Computed values

Y<sub>4</sub>FeIn (C2/c)
functional: DFT-r2SCAN
average Bader volume per Y atom: 22.5 Å3
average Bader volume per Fe atom: 30.0 Å3
average Bader volume per In atom: 46.7 Å3

HoCr<sub>2</sub>Si<sub>2</sub> (I4/mmm)
functional: DFT-r2SCAN
average Bader volume per Ho atom: 16.0 Å3
average Bader volume per Cr atom: 13.3 Å3
average Bader volume per Si atom: 20.5 Å3

Sr<sub>5</sub>Ag (C2/m)
functional: DFT-r2SCAN
average Bader volume per Sr atom: 45.4 Å3
average Bader volume per Ag atom: 57.2 Å3

NaSn(HPO<sub>4</sub>)F (Pnma)
functional: r²SCAN+rVV10
average Bader volume per Na atom: 8.0 Å3
average Bader volume per Sn atom: 26.4 Å3
average Bader volume per H atom: 1.5 Å3
average Bader volume per P atom: 2.8 Å3
average Bader volume per O atom: 15.2 Å3
average Bader volume per F atom: 14.5 Å3

ZrZn2Sn (P4/mmm)
functional: DFT-r2SCAN
average Bader volume per Zr atom: 15.6 Å3
average Bader volume per Zn atom: 16.7 Å3
average Bader volume per Sn atom: 23.4 Å3

La6P5Se (C2/m)
functional: r²SCAN+rVV10
average Bader volume per La atom: 22.5 Å3
average Bader volume per P atom: 32.9 Å3
average Bader volume per Se atom: 33.1 Å3

PrNi<sub>2</sub> (Fd-3m)
functional: DFT-r2SCAN
average Bader volume per Pr atom: 18.6 Å3
average Bader volume per Ni atom: 15.0 Å3

KS<sub>2</sub>F<sub>9</sub> (P-1)
functional: r²SCAN+rVV10
average Bader volume per K atom: 18.4 Å3
average Bader volume per S atom: 10.3 Å3
average Bader volume per F atom: 14.2 Å3

Y<sub>2</sub>FeNiSi<sub>4</sub> (Amm2)
functional: DFT-r2SCAN
average Bader volume per Y atom: 14.8 Å3
average Bader volume per Fe atom: 14.7 Å3
average Bader volume per Ni atom: 15.1 Å3
average Bader volume per Si atom: 18.0 Å3

NaY3SiS7 (P63)
functional: DFT-r2SCAN
average Bader volume per Na atom: 7.3 Å3
average Bader volume per Y atom: 14.8 Å3
average Bader volume per Si atom: 5.4 Å3
average Bader volume per S atom: 27.0 Å3

Rb<sub>2</sub>AsO<sub>3</sub>F (Pnma)
functional: DFT-r2SCAN
average Bader volume per Rb atom: 26.7 Å3
average Bader volume per As atom: 8.5 Å3
average Bader volume per O atom: 19.5 Å3
average Bader volume per F atom: 17.5 Å3

FrVOF3 (Pbam)
functional: r²SCAN+U
average Bader volume per Fr atom: 37.9 Å3
average Bader volume per V atom: 7.2 Å3
average Bader volume per O atom: 18.2 Å3
average Bader volume per F atom: 14.4 Å3

RbLuMnTe3 (Cmcm)
functional: r²SCAN+rVV10
average Bader volume per Rb atom: 29.0 Å3
average Bader volume per Lu atom: 15.8 Å3
average Bader volume per Mn atom: 15.7 Å3
average Bader volume per Te atom: 46.5 Å3

TiCuSb (I4/mmm)
functional: DFT-r2SCAN
average Bader volume per Ti atom: 11.6 Å3
average Bader volume per Cu atom: 13.9 Å3
average Bader volume per Sb atom: 26.2 Å3

Bi<sub>2</sub>ZrO<sub>5</sub> (Pnma)
functional: DFT-r2SCAN
average Bader volume per Bi atom: 16.7 Å3
average Bader volume per Zr atom: 10.2 Å3
average Bader volume per O atom: 12.7 Å3

Sr<sub>3</sub>Pt<sub>4</sub>Ge<sub>4</sub> (Immm)
functional: DFT-r2SCAN
average Bader volume per Sr atom: 18.3 Å3
average Bader volume per Pt atom: 26.4 Å3
average Bader volume per Ge atom: 20.0 Å3